DFT results

Q: What does PET-MAD-S 1.6 (machine-learned potential) give for BaZnCuSi in R3m, rhombohedral?
A: The heat of formation is -0.29 eV/atom.

Task: estimate the PBEsol result for ordered Mg0.4Zn0.4Cd0.2S0.4Te0.6 in Cm, monoclinic (remark: doubtful).
Answer: static relative permittivity 9.9

Q: What does PBEsol give for Ba2SrAs2 in P-3m1 (+0.75% biaxial strain in the (0001) plane) (remark: without LO-TO splitting)?
A: The highest phonon wavenumber at q = 0 (without LO–TO splitting) is 140 cm^-1.

Q: What does r2SCAN give for InAl4As3Bi2 in Imm2, orthorhombic (remark: without LO-TO splitting)?
A: The highest phonon wavenumber at q = 0 (without LO–TO splitting) is 349 cm^-1.